| Formula | Case | Theory | Remark | ¹⁷O quadrupole coupling constant (C_Q) [MHz] |
|---|---|---|---|---|
| melt-quenched amorphous InGaZnO4 (quench rate 3 K/ps) | O atom (bonded to 2 Ga and 2 Zn; 2.41 Å from the defect) at interstitial H (charge -1; as H on metal; nearest metals Ga at 1.6 Å, Zn at 2.0 Å, Zn at 2.4 Å, Ga at 3.1 Å and Zn at 3.1 Å) | LAK on r²SCAN geometries | such values missed their lab check; a learned potential made the glass; usually not the lowest form at this charge | 4.95 |